Relaxed structures from a DFT study of Al substituting for Si at the coincidence interface of Si-terminated NiSi2(111) with Si-terminated 3C-SiC(111)

They can include metastable forms and reference structures, such as a clean host or a free molecule. Learned potentials proposed many of the starting structures, and made any amorphous part.

A periodic cell (AlC52Ni36Si123), relaxed in r2SCAN with the first 53 atoms held:
212
Lattice="11.424 0 0 -5.712 9.8935 0 0 0 22.908" pbc="T T T"
Ni 3.898 2.085 0.01
Ni 7.672 2.325 0.01
Ni 5.577 5.473 0.01
Ni 0.246 2.235 0.47
Ni -3.891 8.561 0.47
Ni 3.656 8.981 0.47
Ni -1.801 5.4 0.63
Ni 1.938 5.625 0.63
Ni -0.126 8.751 0.63
Si 2.005 0.93 0.915
Si 9.618 1.262 0.915
Si 5.524 7.69 0.915
Si 5.745 1.11 0.989
Si 3.809 4.361 0.989
Si 7.593 4.412 0.989
Si 0.129 4.414 1.189
Si -1.945 7.572 1.189
Si 1.827 7.79 1.189
Si -5.708 9.89 19.834
Si 3.042 0.821 20.099
Si 6.178 1.5 20.095
Si 9.194 2.215 20.099
Si 0.776 2.957 20.073
Si 3.931 3.791 20.095
Si 7.038 4.592 20.095
Si -1.379 5.365 20.126
Si 1.758 6.009 20.126
Si 4.911 6.846 20.099
Si -3.531 7.741 20.073
Si -0.368 8.403 20.126
Si 2.766 9.079 20.073
C 9.785 0.465 20.57
C 1.231 1.185 20.57
C 6.131 8.233 20.57
C 4.431 2.074 20.747
C 7.415 2.792 20.747
C -1.005 3.548 20.674
C 2.133 4.172 20.678
C 5.301 5.017 20.747
C -3.157 5.958 20.678
C 0.004 6.592 20.711
C 3.144 7.24 20.674
C -2.128 8.987 20.674
C 1.035 9.646 20.678
Si -5.708 9.89 22.236
Si 5.716 3.294 22.285
Si -1.512 3.404 22.504
Si 1.989 3.573 22.499
Si -3.604 6.383 22.499
Si 3.522 6.873 22.504
Si -1.999 9.499 22.504
Si 1.626 9.821 22.499
Si 0.004 6.592 22.613
Si 3.838 2.171 2.426
Si 7.639 2.217 2.43
Si 5.694 5.485 2.426
Si 0.06 2.196 2.694
Si -3.81 8.747 2.697
Si 3.797 8.818 2.695
Si -1.855 5.468 2.824
Si 1.919 5.531 2.821
Si -0.024 8.766 2.825
Ni 5.742 1.134 3.341
Ni 3.849 4.346 3.339
Ni 7.579 4.382 3.335
Ni 2.01 1.094 3.379
Ni 9.494 1.165 3.376
Ni 5.682 7.605 3.381
Ni 0.048 4.377 3.562
Ni -1.916 7.66 3.568
Ni 1.909 7.721 3.564
Si 5.725 3.288 4.101
Si -5.693 9.88 4.065
Si 7.625 0.033 4.2
Si -1.896 3.311 4.197
Si 1.958 3.275 4.213
Si 3.802 6.567 4.204
Si 7.599 6.554 4.214
Si -1.868 9.872 4.211
Si 0.016 6.584 4.322
Si 1.954 1.101 5.742
Si 5.715 1.094 5.686
Si 9.536 1.099 5.734
Si 3.843 4.402 5.684
Si 7.646 4.367 5.68
Si 5.739 7.655 5.746
Si 0.049 4.38 5.855
Si -1.905 7.665 5.868
Si 1.922 7.716 5.857
Ni -5.674 9.874 6.33
Ni 5.736 3.29 6.394
Ni 7.58 0.004 6.535
Ni -1.851 3.31 6.521
Ni 3.793 6.594 6.538
Ni -1.871 9.846 6.542
Ni 1.965 3.354 6.556
Ni -3.75 6.51 6.556
Ni 0.025 6.585 6.654
Si 3.861 2.178 7.164
Si 7.638 2.222 7.16
Si 5.712 5.465 7.17
Si 0.069 2.103 7.313
Si 3.879 8.863 7.312
Si -3.866 8.768 7.356
Si 0.011 8.778 7.423
Si -1.849 5.46 7.455
Si 1.928 5.52 7.452
Si 5.734 3.287 8.748
Si 7.578 0.048 8.886
Si -1.757 3.258 8.855
Si 2.016 3.349 8.905
Si 7.653 6.462 8.914
Si 3.787 6.684 8.878
Si -1.924 9.79 8.885
Si 0.037 6.587 9.013
Ni 3.896 2.146 9.368
Ni 7.65 2.28 9.363
Ni 5.659 5.443 9.376
Ni 0.193 2.159 9.611
Ni 3.781 8.928 9.604
Ni -3.885 8.622 9.671
Ni -0.037 8.795 9.788
Ni -1.747 5.321 9.854
Ni 1.975 5.643 9.865
Si 2.201 1.005 10.317
Si 5.798 1.206 10.268
Si 9.461 1.35 10.315
Si 3.889 4.291 10.278
Si 7.538 4.379 10.278
Si 5.543 7.475 10.329
Si -5.691 9.879 10.33
Si 0.234 4.266 10.444
Al -1.963 7.594 10.437
Si 1.95 7.908 10.45
Si -1.367 5.324 12.415
Si 1.791 6.065 12.435
Si -0.417 8.411 12.451
Si 2.989 0.825 12.584
Si 6.113 1.494 12.584
Si 9.211 2.175 12.579
Si 0.792 3.133 12.577
Si 3.953 3.851 12.588
Si 7.074 4.546 12.584
Si 4.929 6.891 12.593
Si -3.466 7.66 12.572
Si 2.61 9.01 12.58
Si 11.418 0.003 12.657
C 0.005 6.591 13.051
C 9.631 0.416 13.211
C 1.252 1.345 13.211
C 4.359 2.058 13.167
C 7.46 2.742 13.166
C -0.973 3.543 13.16
C 2.184 4.325 13.176
C 5.319 5.087 13.17
C -3.069 5.853 13.169
C 3.133 7.284 13.179
C 6.22 8.146 13.236
C -2.177 8.954 13.158
C 0.879 9.62 13.177
Si 0.001 6.591 15.001
Si 9.643 0.464 15.089
Si 1.291 1.309 15.087
Si 4.377 2.041 15.079
Si 7.465 2.767 15.078
Si -0.926 3.555 15.052
Si 2.183 4.323 15.074
Si 5.295 5.079 15.081
Si -3.062 5.846 15.068
Si 3.096 7.315 15.065
Si 6.19 8.122 15.101
Si -2.176 8.909 15.053
Si 0.877 9.619 15.076
C -0.485 1.785 15.65
C 4.841 0.264 15.687
C 7.897 0.988 15.694
C 2.621 2.557 15.693
C 5.712 3.295 15.685
C 8.768 4.061 15.686
C 0.412 4.822 15.657
C 3.524 5.562 15.694
C 6.616 6.345 15.696
C -1.739 7.121 15.656
C 1.326 7.835 15.66
C 4.403 8.583 15.661
C -3.926 9.419 15.653
Si -0.48 1.779 17.527
Si 4.409 8.587 17.534
Si -3.928 9.418 17.529
Si 4.837 0.261 17.588
Si 7.906 0.983 17.587
Si 2.614 2.553 17.586
Si 5.714 3.295 17.591
Si 8.777 4.056 17.587
Si 0.411 4.82 17.575
Si 3.525 5.57 17.591
Si 6.619 6.351 17.587
Si -1.739 7.125 17.574
Si 1.331 7.834 17.576
C -5.711 9.892 18.006
C 3.084 0.798 18.188
C 6.151 1.515 18.202
C 9.191 2.268 18.186
C 0.823 3.037 18.167
C 3.954 3.806 18.203
C 7.036 4.564 18.203
C -1.342 5.344 18.207
C 1.755 6.054 18.208
C 4.865 6.822 18.189
C -3.489 7.66 18.167
C -0.409 8.381 18.207
C 2.669 9.084 18.169

A periodic cell (AlC52Ni36Si123), relaxed in r2SCAN with the first 53 atoms held:
212
Lattice="11.424 0 0 -5.712 9.8935 0 0 0 22.908" pbc="T T T"
Ni 3.898 2.085 0.01
Ni 7.672 2.325 0.01
Ni 5.577 5.473 0.01
Ni 0.246 2.235 0.47
Ni -3.891 8.561 0.47
Ni 3.656 8.981 0.47
Ni -1.801 5.4 0.63
Ni 1.938 5.625 0.63
Ni -0.126 8.751 0.63
Si 2.005 0.93 0.915
Si 9.618 1.262 0.915
Si 5.524 7.69 0.915
Si 5.745 1.11 0.989
Si 3.809 4.361 0.989
Si 7.593 4.412 0.989
Si 0.129 4.414 1.189
Si -1.945 7.572 1.189
Si 1.827 7.79 1.189
Si -5.708 9.89 19.834
Si 3.042 0.821 20.099
Si 6.178 1.5 20.095
Si 9.194 2.215 20.099
Si 0.776 2.957 20.073
Si 3.931 3.791 20.095
Si 7.038 4.592 20.095
Si -1.379 5.365 20.126
Si 1.758 6.009 20.126
Si 4.911 6.846 20.099
Si -3.531 7.741 20.073
Si -0.368 8.403 20.126
Si 2.766 9.079 20.073
C 9.785 0.465 20.57
C 1.231 1.185 20.57
C 6.131 8.233 20.57
C 4.431 2.074 20.747
C 7.415 2.792 20.747
C -1.005 3.548 20.674
C 2.133 4.172 20.678
C 5.301 5.017 20.747
C -3.157 5.958 20.678
C 0.004 6.592 20.711
C 3.144 7.24 20.674
C -2.128 8.987 20.674
C 1.035 9.646 20.678
Si -5.708 9.89 22.236
Si 5.716 3.294 22.285
Si -1.512 3.404 22.504
Si 1.989 3.573 22.499
Si -3.604 6.383 22.499
Si 3.522 6.873 22.504
Si -1.999 9.499 22.504
Si 1.626 9.821 22.499
Si 0.004 6.592 22.613
Si 3.818 2.172 2.43
Si 7.618 2.224 2.424
Si 5.672 5.49 2.423
Si 0.029 2.202 2.697
Si -3.838 8.751 2.695
Si 3.768 8.827 2.697
Si -1.883 5.469 2.82
Si 1.892 5.537 2.824
Si -0.047 8.769 2.824
Ni 5.724 1.139 3.333
Ni 3.821 4.354 3.338
Ni 7.548 4.39 3.33
Ni 1.98 1.095 3.381
Ni 9.457 1.174 3.383
Ni 5.651 7.611 3.38
Ni 0.019 4.384 3.564
Ni -1.944 7.662 3.558
Ni 1.882 7.725 3.572
Si 5.696 3.291 4.099
Si 5.694 9.888 4.064
Si 7.591 0.035 4.22
Si 1.928 3.277 4.209
Si 9.494 3.322 4.198
Si 3.774 6.572 4.21
Si 7.566 6.564 4.207
Si -1.891 9.879 4.197
Si -0.016 6.591 4.326
Si 1.899 1.104 5.747
Si 5.676 1.102 5.678
Si 9.47 1.115 5.747
Si 3.796 4.41 5.684
Si 7.592 4.384 5.674
Si 5.684 7.675 5.744
Si 0.002 4.386 5.858
Si -1.944 7.675 5.853
Si 1.877 7.723 5.868
Ni 11.389 0.002 6.326
Ni 5.688 3.296 6.388
Ni -1.916 3.337 6.521
Ni 1.919 3.351 6.548
Ni 7.625 6.534 6.546
Ni 3.748 6.602 6.544
Ni -1.908 9.854 6.513
Ni 7.513 0.001 6.569
Ni -0.021 6.595 6.664
Si 3.81 2.178 7.163
Si 7.587 2.228 7.169
Si 5.668 5.474 7.164
Si 0.005 2.128 7.313
Si -3.924 8.806 7.312
Si 3.822 8.87 7.345
Si -1.907 5.482 7.443
Si 1.885 5.511 7.443
Si -0.065 8.78 7.462
Si 5.691 3.312 8.739
Si 7.476 0.041 8.922
Si -1.872 3.308 8.86
Si 1.946 3.331 8.909
Si 7.604 6.488 8.9
Si 3.73 6.687 8.883
Si -1.993 9.807 8.87
Si -0.022 6.588 9.017
Ni 3.877 2.173 9.357
Ni 7.574 2.278 9.373
Ni 5.619 5.467 9.368
Ni 0.036 2.236 9.593
Ni -3.954 8.645 9.587
Ni 3.671 8.927 9.663
Ni -1.835 5.404 9.847
Ni 1.928 5.613 9.84
Ni -0.183 8.742 9.876
Si 11.364 0.005 10.276
Si 5.718 1.193 10.286
Si 9.389 1.371 10.32
Si 3.852 4.294 10.271
Si 7.477 4.393 10.277
Si 5.493 7.499 10.317
Al 2.105 1.095 10.351
Si 0.144 4.316 10.449
Si -2.142 7.607 10.448
Si 1.842 7.86 10.463
Si -1.34 5.304 12.438
Si 1.796 6.07 12.433
Si -0.419 8.407 12.432
Si 3.046 0.815 12.605
Si 6.123 1.497 12.592
Si 9.217 2.171 12.59
Si 0.8 3.119 12.573
Si 3.964 3.846 12.589
Si 7.083 4.543 12.592
Si 4.947 6.886 12.584
Si -3.381 7.644 12.588
Si 2.628 9.012 12.571
Si -5.702 9.891 12.628
C 0.008 6.591 13.047
C 9.65 0.412 13.21
C 1.269 1.332 13.199
C 4.386 2.066 13.195
C 7.47 2.743 13.173
C -0.958 3.526 13.172
C 2.189 4.323 13.166
C 5.328 5.086 13.169
C -3.044 5.837 13.177
C 3.149 7.285 13.17
C 6.262 8.137 13.203
C -2.138 8.948 13.193
C 0.894 9.617 13.168
Si 0.009 6.591 15.001
Si 9.658 0.461 15.086
Si 1.304 1.302 15.081
Si 4.393 2.044 15.091
Si 7.475 2.765 15.084
Si -0.913 3.547 15.06
Si 2.191 4.32 15.069
Si 5.304 5.078 15.081
Si -3.047 5.837 15.076
Si 3.107 7.314 15.058
Si 6.211 8.12 15.082
Si -2.156 8.907 15.069
Si 0.89 9.617 15.071
C 4.858 0.265 15.695
C 7.91 0.986 15.694
C -0.471 1.779 15.652
C 2.629 2.555 15.692
C 5.725 3.298 15.695
C 8.781 4.055 15.693
C 0.421 4.821 15.656
C 3.532 5.561 15.689
C 6.628 6.343 15.692
C -1.728 7.116 15.666
C 1.338 7.833 15.656
C 4.42 8.579 15.651
C -3.913 9.416 15.651
Si -0.471 1.776 17.528
Si 4.418 8.584 17.528
Si -3.922 9.416 17.528
Si 4.847 0.261 17.592
Si 7.913 0.981 17.586
Si 2.619 2.551 17.585
Si 5.721 3.296 17.595
Si 8.785 4.053 17.591
Si 0.417 4.819 17.575
Si 3.53 5.569 17.589
Si 6.626 6.351 17.585
Si -1.731 7.121 17.578
Si 1.338 7.833 17.574
C -5.705 9.889 18.006
C 3.09 0.797 18.187
C 6.158 1.516 18.205
C 9.198 2.265 18.188
C 0.829 3.035 18.168
C 3.959 3.805 18.203
C 7.043 4.565 18.205
C -1.336 5.342 18.21
C 1.76 6.053 18.207
C 4.871 6.821 18.187
C -3.484 7.659 18.168
C -0.402 8.379 18.209
C 2.677 9.082 18.167

A periodic cell (AlC52Ni36Si123), relaxed in r2SCAN with the first 53 atoms held:
212
Lattice="11.424 0 0 -5.712 9.8935 0 0 0 22.908" pbc="T T T"
Ni 3.898 2.085 0.01
Ni 7.672 2.325 0.01
Ni 5.577 5.473 0.01
Ni 0.246 2.235 0.47
Ni -3.891 8.561 0.47
Ni 3.656 8.981 0.47
Ni -1.801 5.4 0.63
Ni 1.938 5.625 0.63
Ni -0.126 8.751 0.63
Si 2.005 0.93 0.915
Si 9.618 1.262 0.915
Si 5.524 7.69 0.915
Si 5.745 1.11 0.989
Si 3.809 4.361 0.989
Si 7.593 4.412 0.989
Si 0.129 4.414 1.189
Si -1.945 7.572 1.189
Si 1.827 7.79 1.189
Si -5.708 9.89 19.834
Si 3.042 0.821 20.099
Si 6.178 1.5 20.095
Si 9.194 2.215 20.099
Si 0.776 2.957 20.073
Si 3.931 3.791 20.095
Si 7.038 4.592 20.095
Si -1.379 5.365 20.126
Si 1.758 6.009 20.126
Si 4.911 6.846 20.099
Si -3.531 7.741 20.073
Si -0.368 8.403 20.126
Si 2.766 9.079 20.073
C 9.785 0.465 20.57
C 1.231 1.185 20.57
C 6.131 8.233 20.57
C 4.431 2.074 20.747
C 7.415 2.792 20.747
C -1.005 3.548 20.674
C 2.133 4.172 20.678
C 5.301 5.017 20.747
C -3.157 5.958 20.678
C 0.004 6.592 20.711
C 3.144 7.24 20.674
C -2.128 8.987 20.674
C 1.035 9.646 20.678
Si -5.708 9.89 22.236
Si 5.716 3.294 22.285
Si -1.512 3.404 22.504
Si 1.989 3.573 22.499
Si -3.604 6.383 22.499
Si 3.522 6.873 22.504
Si -1.999 9.499 22.504
Si 1.626 9.821 22.499
Si 0.004 6.592 22.613
Si 3.828 2.17 2.428
Si 7.626 2.22 2.427
Si 5.684 5.487 2.426
Si 0.042 2.193 2.693
Si -3.826 8.747 2.696
Si 3.782 8.819 2.696
Si -1.871 5.468 2.82
Si 1.904 5.528 2.821
Si -0.037 8.765 2.824
Ni 5.732 1.133 3.338
Ni 3.834 4.349 3.336
Ni 7.566 4.386 3.334
Ni 1.993 1.092 3.38
Ni 9.472 1.167 3.378
Ni 5.667 7.607 3.386
Ni 0.029 4.374 3.552
Ni -1.932 7.659 3.564
Ni 1.895 7.715 3.562
Si 5.712 3.288 4.096
Si 5.709 9.883 4.066
Si 7.607 0.027 4.207
Si -1.913 3.312 4.2
Si 1.94 3.276 4.205
Si 3.788 6.567 4.208
Si 7.583 6.557 4.215
Si -1.88 9.873 4.204
Si -0.002 6.58 4.316
Si 1.923 1.097 5.741
Si 5.694 1.092 5.685
Si 9.502 1.098 5.738
Si 3.817 4.403 5.68
Si 7.619 4.372 5.679
Si 5.712 7.661 5.749
Si 0.018 4.373 5.843
Si -1.924 7.665 5.86
Si 1.897 7.708 5.855
Ni 5.711 9.882 6.33
Ni 5.71 3.293 6.383
Ni -1.881 3.312 6.529
Ni 1.932 3.355 6.542
Ni 3.771 6.595 6.541
Ni -1.893 9.842 6.532
Ni 1.833 9.88 6.543
Ni 7.652 6.518 6.561
Ni 0 6.574 6.644
Si 3.832 2.177 7.132
Si 7.603 2.214 7.149
Si 5.686 5.464 7.171
Si 0.041 2.109 7.326
Si -3.897 8.784 7.33
Si 3.85 8.862 7.332
Si -1.878 5.461 7.449
Si 1.906 5.518 7.444
Si -0.031 8.761 7.446
Si 5.699 3.283 8.747
Si 7.533 0.023 8.895
Si -1.788 3.276 8.869
Si 1.952 3.378 8.894
Si 7.628 6.481 8.912
Si 3.766 6.679 8.88
Si -1.953 9.808 8.883
Si -0.001 6.557 8.994
Ni 3.802 2.183 9.316
Ni 7.639 2.279 9.339
Ni 5.646 5.454 9.375
Ni 0.148 2.184 9.632
Ni -3.888 8.654 9.633
Ni 3.738 8.916 9.635
Ni -0.167 8.678 9.832
Ni -1.796 5.359 9.859
Ni 1.952 5.636 9.857
Si 2.175 1.032 10.319
Al 5.716 1.173 10.279
Si 9.422 1.35 10.318
Si 3.873 4.282 10.274
Si 7.499 4.367 10.276
Si 5.525 7.489 10.318
Si 5.712 9.889 10.314
Si -2.087 7.555 10.448
Si 0.189 4.294 10.463
Si 1.881 7.896 10.457
Si -1.347 5.311 12.434
Si 1.794 6.07 12.433
Si -0.419 8.419 12.425
Si 0.007 0 12.648
Si 2.999 0.833 12.59
Si 6.127 1.506 12.614
Si 9.214 2.175 12.592
Si 0.795 3.128 12.583
Si 3.956 3.85 12.593
Si 7.084 4.539 12.592
Si 4.945 6.887 12.586
Si -3.389 7.646 12.579
Si 2.616 9.014 12.582
C 0.006 6.598 13.044
C 9.644 0.414 13.212
C 1.258 1.342 13.211
C 4.356 2.067 13.19
C 7.476 2.75 13.194
C -0.964 3.534 13.175
C 2.185 4.328 13.175
C 5.327 5.086 13.169
C -3.05 5.841 13.174
C 3.146 7.285 13.172
C 6.257 8.137 13.21
C -2.156 8.967 13.167
C 0.889 9.613 13.191
Si 0.006 6.595 14.999
Si 9.652 0.463 15.09
Si 1.297 1.308 15.09
Si 4.378 2.045 15.089
Si 7.476 2.769 15.092
Si -0.918 3.553 15.063
Si 2.186 4.323 15.075
Si 5.301 5.079 15.082
Si -3.051 5.841 15.074
Si 3.104 7.315 15.06
Si 6.207 8.12 15.088
Si -2.165 8.916 15.057
Si 0.885 9.616 15.079
C 4.849 0.267 15.694
C 7.906 0.987 15.699
C -0.478 1.783 15.655
C 2.621 2.559 15.7
C 5.718 3.297 15.692
C 8.778 4.061 15.699
C 0.416 4.825 15.659
C 3.53 5.562 15.692
C 6.625 6.344 15.694
C -1.733 7.124 15.657
C 1.335 7.832 15.663
C 4.416 8.581 15.653
C -3.918 9.419 15.652
Si -0.476 1.778 17.53
Si 4.416 8.585 17.529
Si -3.925 9.417 17.528
Si 4.842 0.262 17.591
Si 7.911 0.982 17.589
Si 2.615 2.554 17.589
Si 5.717 3.296 17.594
Si 8.783 4.056 17.594
Si 0.414 4.822 17.576
Si 3.528 5.569 17.591
Si 6.624 6.351 17.586
Si -1.734 7.126 17.575
Si 1.336 7.832 17.577
C -5.707 9.891 18.006
C 3.086 0.798 18.189
C 6.155 1.516 18.204
C 9.195 2.267 18.19
C 0.825 3.037 18.17
C 3.956 3.806 18.205
C 7.04 4.565 18.205
C -1.338 5.346 18.21
C 1.758 6.053 18.21
C 4.869 6.821 18.188
C -3.486 7.66 18.168
C -0.405 8.381 18.209
C 2.675 9.082 18.169

A slab (AlC52Ni36Si123, net moment 1 μB), relaxed in r2SCAN with the first 53 atoms held:
212
Lattice="11.424 0 0 -5.712 9.8935 0 0 0 33.66" pbc="T T F"
Si -5.708 9.89 13.763
Si 3.042 0.821 14.028
Si 6.178 1.5 14.024
Si 9.194 2.215 14.028
Si 0.776 2.957 14.002
Si 3.931 3.791 14.024
Si 7.038 4.592 14.024
Si 4.911 6.846 14.028
Si -3.531 7.741 14.002
Si 2.766 9.078 14.002
Si -1.379 5.365 14.056
Si 1.758 6.009 14.056
Si -0.368 8.403 14.056
C 9.785 0.465 14.499
C 1.231 1.185 14.499
C 6.131 8.232 14.499
C -1.005 3.548 14.603
C 2.133 4.172 14.607
C -3.157 5.958 14.607
C 0.004 6.592 14.64
C 3.144 7.24 14.603
C -2.128 8.987 14.603
C 1.035 9.646 14.607
C 4.431 2.074 14.676
C 7.415 2.792 14.676
C 5.301 5.017 14.676
Si 5.716 3.294 16.214
Si -5.708 9.89 16.165
Si -1.512 3.404 16.433
Si 1.989 3.573 16.428
Si -3.604 6.382 16.428
Si 3.522 6.873 16.433
Si -1.999 9.499 16.433
Si 1.626 9.821 16.428
Si 0.004 6.592 16.542
Ni 3.898 2.085 16.847
Ni 7.672 2.324 16.847
Ni 5.577 5.473 16.847
Ni 0.246 2.234 17.307
Ni -3.891 8.561 17.307
Ni 3.656 8.981 17.307
Ni -1.802 5.4 17.468
Ni 1.938 5.625 17.468
Ni -0.126 8.751 17.468
Si 2.005 0.93 17.752
Si 5.745 1.109 17.826
Si 9.618 1.262 17.752
Si 3.809 4.361 17.826
Si 7.593 4.412 17.826
Si 5.524 7.69 17.752
Si 0.129 4.414 18.026
Si -1.945 7.572 18.026
Si 1.827 7.79 18.026
Si 0.005 0.001 6.499
Si 3.084 0.756 6.508
Si 6.156 1.518 6.526
Si 9.226 2.284 6.509
Si 0.883 3.054 6.504
Si 3.957 3.802 6.524
Si 7.038 4.558 6.528
Si -1.316 5.332 6.507
Si 1.752 6.083 6.508
Si 4.836 6.839 6.505
Si -3.506 7.597 6.504
Si -0.429 8.365 6.508
Si 2.635 9.124 6.504
C 9.665 0.5 7.077
C 1.322 1.275 7.075
C 4.395 2.024 7.107
C 7.472 2.783 7.112
C -0.879 3.555 7.082
C 2.199 4.315 7.103
C 5.28 5.068 7.106
C -3.07 5.828 7.105
C 0.001 6.592 7.102
C 3.074 7.345 7.082
C 6.158 8.114 7.073
C -2.188 8.869 7.081
C 0.881 9.631 7.103
Si 9.664 0.496 8.978
Si 1.319 1.276 8.977
Si 4.394 2.026 9.012
Si 7.473 2.783 9.014
Si -0.883 3.556 8.985
Si 2.194 4.315 9.007
Si 5.28 5.071 9.011
Si -3.066 5.834 9.008
Si 0.003 6.591 9.006
Si 3.075 7.341 8.985
Si 6.163 8.114 8.976
Si -2.183 8.875 8.985
Si 0.882 9.627 9.007
C 4.839 0.248 9.614
C 7.911 0.998 9.61
C -0.452 1.782 9.562
C 2.631 2.542 9.609
C 5.715 3.293 9.624
C 8.791 4.057 9.616
C 0.432 4.819 9.616
C 3.518 5.576 9.615
C 6.605 6.344 9.608
C -1.747 7.106 9.616
C 1.325 7.849 9.616
C 4.396 8.602 9.562
C -3.934 9.392 9.561
Si -0.465 1.776 11.446
Si 4.409 8.594 11.446
Si -3.933 9.407 11.445
Si 4.837 0.254 11.516
Si 7.914 0.986 11.508
Si 2.618 2.545 11.508
Si 5.715 3.294 11.522
Si 8.787 4.053 11.517
Si 0.421 4.815 11.52
Si 3.523 5.575 11.517
Si 6.615 6.352 11.507
Si -1.744 7.12 11.52
Si 1.335 7.841 11.52
C -5.708 9.89 11.932
C 3.082 0.79 12.111
C 6.154 1.511 12.128
C 9.202 2.265 12.111
C 0.831 3.031 12.1
C 3.953 3.806 12.129
C 7.04 4.565 12.128
C -1.336 5.341 12.145
C 1.758 6.057 12.145
C 4.864 6.827 12.111
C -3.494 7.657 12.099
C -0.41 8.378 12.145
C 2.674 9.089 12.1
Si 3.834 2.168 19.273
Si 7.633 2.227 19.267
Si 5.681 5.486 19.269
Si 0.055 2.201 19.526
Si -3.821 8.747 19.526
Si 3.782 8.828 19.528
Si -1.874 5.469 19.658
Si 1.918 5.526 19.665
Si -0.031 8.784 19.665
Ni 1.984 1.078 20.205
Ni 5.744 1.16 20.193
Ni 9.5 1.17 20.202
Ni 3.85 4.337 20.194
Ni 7.554 4.391 20.179
Ni 5.659 7.634 20.201
Ni 0.028 4.373 20.387
Ni -1.939 7.671 20.388
Ni 1.911 7.731 20.4
Si 0.006 0 20.926
Si 3.843 0.008 21.037
Si 7.62 0.06 21.038
Si 1.947 3.263 21.035
Si 9.49 3.317 21.031
Si 3.806 6.55 21.042
Si 7.562 6.57 21.029
Si 5.72 3.301 21.055
Si 0 6.593 21.104
Si 7.597 4.395 22.537
Si 1.958 1.11 22.565
Si 5.718 1.145 22.565
Si 9.506 1.127 22.551
Si 3.844 4.356 22.565
Si 5.704 7.663 22.551
Si 0.003 4.394 22.665
Si -1.91 7.679 22.665
Si 1.916 7.706 22.677
Ni 0.007 0.001 23.249
Ni -1.87 9.862 23.349
Ni 7.615 0.034 23.368
Ni 1.898 3.314 23.352
Ni 5.766 3.327 23.397
Ni 9.496 3.312 23.356
Ni 0.007 6.596 23.409
Ni 3.818 6.562 23.365
Ni 7.596 6.575 23.36
Si -0.001 2.197 24.093
Si -3.806 8.796 24.093
Si 3.819 8.796 24.094
Al 3.825 2.199 24.204
Si 7.622 2.212 24.182
Si -1.915 5.5 24.153
Si 1.91 5.485 24.162
Si 5.714 5.492 24.183
Si 0.014 8.802 24.162
Si 0.006 0.001 25.656
Si 3.826 0.017 25.731
Si 7.61 0.018 25.733
Si 1.931 3.294 25.731
Si 9.507 3.3 25.725
Si 3.816 6.576 25.732
Si 7.607 6.582 25.726
Si 5.711 3.296 25.762
Si 0.007 6.597 25.759
Ni -0.001 2.192 26.37
Ni -1.907 5.496 26.428
Ni 1.911 5.493 26.446
Ni -3.81 8.797 26.37
Ni 0.01 8.798 26.445
Ni 3.817 8.796 26.367
Ni 7.622 2.2 26.474
Ni 5.714 5.498 26.474
Ni 3.814 2.196 26.569
Si 1.892 1.09 27.115
Si 9.536 1.09 27.107
Si 0.004 4.379 27.114
Si -1.913 7.707 27.114
Si 1.924 7.7 27.121
Si 5.715 7.71 27.108
Si 5.721 1.097 27.178
Si 3.811 4.399 27.18
Si 7.616 4.397 27.163
